At the r2SCAN level, CuNa2F5 [#44] shows an avg. Bader charge (Na) of 0.92 e, an avg. Bader charge (Cu) of 1.72 e and an avg. Bader charge (F) of -0.71 e.
According to r2SCAN, Y3AsSe2 [#164] has an avg. Bader charge (Y) of 1.74 e, an avg. Bader charge (As) of -1.98 e and an avg. Bader charge (Se) of -1.62 e.
According to r2SCAN, CaZrRh [P4/nmm] has an avg. Bader charge (Ca) of 1.30 e, an avg. Bader charge (Zr) of 1.23 e and an avg. Bader charge (Rh) of -2.53 e.
At the r2SCAN level, Zn3Pt2RhZr2Y [#38] shows an avg. Bader charge (Y) of 1.71 e, an avg. Bader charge (Zr) of 1.72 e, an avg. Bader charge (Rh) of -1.22 e, an avg. Bader charge (Pt) of -1.90 e and an avg. Bader charge (Zn) of -0.04 e.
At the r2SCAN level, La12GeSi5 [#71] shows an avg. Bader charge (La) of 0.86 e, an avg. Bader charge (Ge) of -2.05 e and an avg. Bader charge (Si) of -1.64 e.
At the r2SCAN+rVV10 level, Sn3Bi2Te2S4 [#166] shows an avg. Bader charge (Bi) of 0.92 e, an avg. Bader charge (Sn) of 1.07 e, an avg. Bader charge (Te) of -0.44 e and an avg. Bader charge (S) of -1.04 e.
According to r2SCAN, Zr5Bi3P [P63/mcm] has an avg. Bader charge (Zr) of 1.20 e, an avg. Bader charge (Bi) of -1.42 e and an avg. Bader charge (P) of -1.73 e.
According to r2SCAN, BaSeO3 [#14] has an avg. Bader charge (Ba) of 1.66 e, an avg. Bader charge (Se) of 1.99 e and an avg. Bader charge (O) of -1.22 e.